First-principles data

formula  symmetry  case  method  specific surface energy [J m-2]
intermetallic CsRb (010) surface  P21/m  16.8-Å-thick slab  PET-MAD-S 1.6 (machine-learned potential)  0.1